First-principles data

LiSc3Pd4 (Im-3m)
functional: PET-OMAD-S (machine-learned potential)
volume: 16.5 Å³ per atom